First-principles data

[ωB97M-V//ωB97X-D3(BJ)] loss of H⁻ from Hf(O)H2 on gas-phase electron attachment to leave neutral Hf(O)H (remark: not checked against measurements): thermodynamic threshold (T = 0 K) = 2.31 eV
[B2GP-PLYP-D3(BJ)//ωB97X-D3(BJ)] gas-phase dissociative electron attachment e⁻ + BH(NMe2) → BH + NMe2⁻ (remark: not checked against measurements): thermodynamic threshold (T = 0 K) = 4.29 eV
[r²SCAN-D4//ωB97X-D3(BJ)] the gas-phase dissociative electron attachment e⁻ + TaF4(OiPr) → TaF3(OiPr) + F⁻ (remark: not checked against measurements): thermodynamic threshold (T = 0 K) = 2.85 eV
[PBE0-D3(BJ)//ωB97X-D3(BJ)] gas-phase ion-pair formation e⁻ + BCl2(OMe) → BCl(OMe)⁺ + Cl⁻ + e⁻ (remark: not checked against measurements): thermodynamic threshold (T = 0 K) = 8.23 eV
[r²SCAN-D4//ωB97X-D3(BJ)] dissociative electron attachment to gas-phase SnH2(CF3) producing SnH2⁻ and CF3 (remark: not checked against measurements): thermodynamic threshold (T = 0 K) = 0.30 eV
[r²SCAN-D4//ωB97X-D3(BJ)] gas-phase dissociative electron attachment e⁻ + ZnEtPh → ZnEt + Ph⁻ (remark: not checked against measurements): thermodynamic threshold (T = 0 K) = 2.36 eV
[B2GP-PLYP-D3(BJ)//ωB97X-D3(BJ)] gas-phase dissociative electron attachment e⁻ + Nb(O)Me2 → NbMe2 + O⁻ (remark: not checked against measurements): thermodynamic threshold (T = 0 K) = 6.59 eV
[ωB97M-V//ωB97X-D3(BJ)] electron-induced cleavage of a free Hf(NH2)3 molecule into neutral Hf(NH2)2, the NH2⁺ fragment ion and 2 outgoing electrons (remark: not checked against measurements; the spin-orbit correction may lower a closed shell slightly too much): thermodynamic threshold (T = 0 K) = 15.36 eV
[PBE0-D3(BJ)//ωB97X-D3(BJ)] the gas-phase dissociative electron attachment e⁻ + PbCl2 → PbCl + Cl⁻ (remark: not checked against measurements): thermodynamic threshold (T = 0 K) = -0.12 eV
[ωB97M-V//ωB97X-D3(BJ)] the gas-phase dissociative ionization e⁻ + SiH2(NHtBu)2 → SiH2(NHtBu)⁺ + NHtBu + 2 e⁻ (remark: not checked against measurements): thermodynamic threshold (T = 0 K) = 10.47 eV
[B2GP-PLYP-D3(BJ)//ωB97X-D3(BJ)] the gas-phase dissociative electron attachment e⁻ + PHMe → PMe + H⁻ (remark: not checked against measurements): thermodynamic threshold (T = 0 K) = 2.61 eV
[PBE0-D3(BJ)//ωB97X-D3(BJ)] gas-phase dissociative ionization e⁻ + TaF5(SMe2) → TaF4(SMe2) + F⁺ + 2 e⁻ (remark: not checked against measurements): thermodynamic threshold (T = 0 K) = 23.51 eV
[CCSD(T)//ωB97X-D3(BJ)] electron-impact fragmentation of Ru(OH)4 gas into the positive ion Ru(OH)3⁺ and the negative ion OH⁻ (remark: not checked against measurements): thermodynamic threshold (T = 0 K) = 9.65 eV
[ωB97M-V//ωB97X-D3(BJ)] gas-phase dissociative electron attachment e⁻ + CoCp(CO) → Co(CO)⁻ + Cp (remark: not checked against measurements; spin-contaminated): thermodynamic threshold (T = 0 K) = 3.20 eV
[ωB97M-V//ωB97X-D3(BJ)] gas-phase dissociative ionization e⁻ + RhCp(NH3) → Rh(NH3) + Cp⁺ + 2 e⁻ (remark: not checked against measurements): thermodynamic threshold (T = 0 K) = 11.56 eV
[B2GP-PLYP-D3(BJ)//ωB97X-D3(BJ)] electron-impact fragmentation of CF3CH2CF3 gas into the cation CF3CH2CF2⁺ and the atomic anion F⁻, parent molecule: 1,1,1,3,3,3-hexafluoropropane (remark: not checked against measurements): thermodynamic threshold (T = 0 K) = 10.19 eV
[B2GP-PLYP-D3(BJ)//ωB97X-D3(BJ)] gas-phase electron–GaCl3(NH3) collision process yielding the GaCl2(NH3)⁺ fragment ion, a neutral Cl atom and 2 free electrons (remark: not checked against measurements): thermodynamic threshold (T = 0 K) = 11.10 eV
[ωB97M-V//ωB97X-D3(BJ)] gas-phase dissociative electron attachment e⁻ + Pt(PMe3) → Pt⁻ + PMe3 (remark: not checked against measurements; includes a large, rough spin-orbit shift): thermodynamic threshold (T = 0 K) = 1.14 eV
[r²SCAN-D4//ωB97X-D3(BJ)] gas-phase dissociative ionization e⁻ + BuPO3H2 → CH3CH2CH2CH2P(O)OH⁺ + OH + 2 e⁻, parent molecule: butylphosphonic acid (remark: not checked against measurements): thermodynamic threshold (T = 0 K) = 11.94 eV
[ωB97M-V//ωB97X-D3(BJ)] gas-phase dissociative ionization e⁻ + Hf(NMe2)3(OEt) → Hf(NMe2)3 + OEt⁺ (rearranged) + 2 e⁻ (remark: not checked against measurements): thermodynamic threshold (T = 0 K) = 11.57 eV
[ωB97M-V//ωB97X-D3(BJ)] gas-phase ion-pair formation e⁻ + GeH(NMe2)2 → Ge(NMe2)2⁺ + H⁻ + e⁻ (remark: not checked against measurements): thermodynamic threshold (T = 0 K) = 7.85 eV
[ωB97M-V//ωB97X-D3(BJ)] the gas-phase dissociative ionization e⁻ + SiF3Br → SiF3⁺ + Br + 2 e⁻ (remark: not checked against measurements): thermodynamic threshold (T = 0 K) = 13.25 eV
[B2GP-PLYP-D3(BJ)//ωB97X-D3(BJ)] the gas-phase dissociative electron attachment e⁻ + SnH(OMe)2 → Sn(OMe)2⁻ + H (remark: not checked against measurements): thermodynamic threshold (T = 0 K) = 0.15 eV
[CCSD(T)//ωB97X-D3(BJ)] the gas-phase dissociative electron attachment e⁻ + CH3OO → O2⁻ + CH3, parent molecule: methylperoxyl radical (remark: not checked against measurements): thermodynamic threshold (T = 0 K) = 0.90 eV